With r2SCAN+rVV10, we obtain for the reaction C2H2(g) → C2H2* (addition to dangling bonds; one C atom bonds to each site) at the two atoms of one dimer (bare Si and bare Si) on otherwise H-covered Si(001)-2×1 (2.36 nm² cell) a zero-point correction to the adsorption energy before reaction of 0.01 eV and a zero-point correction to the reaction energy (from the separated reactants to the product) of 0.14 eV.

Calculations on the reaction O-AlMe(OiPr)* + NH2 → O-Al(OiPr)(CH2)* + NH3 (hydrogen abstraction by a radical; following O-H* + AlMe2(OiPr) → O-AlMe(OiPr)* + CH4; the grafted Al is bonded to one O and one OH of the surface) on α-cristobalite SiO2(101) with 4.9 single silanols per nm² (1.63 nm² cell) with r2SCAN+rVV10 (remark: no other adsorption site was searched) yield a zero-point correction to the adsorption energy before reaction of 0.01 eV.

Calculations on the etch step *Zr + *OH + HF(g) → *Zr-F + H2O(g) (HF turning OH into H2O; once the site has reacted with 1 HF) on ZrO2(-111) (monoclinic phase, bare surface) (1.33 nm² slab cell) with r2SCAN+rVV10 (remark: other bonds change too) yield a zero-point correction to the adsorption energy before reaction of 0.06 eV.

Calculations on the etch step (*Si)2(*SiCl)GeCl + Cl(g) → Ge-Cl-Si, with the radical bridging the two atoms whose bond has parted (Cl• breaking the Ge-Si dimer bond, from the Ge side) on Si0.5Ge0.5(100) (2×1) reconstruction with one Cl on each atom of the dimers (bonded neighbors of one Ge in the initial state: Cl (2.16 Å), Si (2.40 Å), Si (2.41 Å), Si (2.46 Å), lateral cell area 1.22 nm²) with r2SCAN+rVV10 (remark: one random arrangement of the alloy; without the halogen atom's spin-orbit coupling) yield a zero-point correction to the adsorption energy before reaction of 0.01 eV.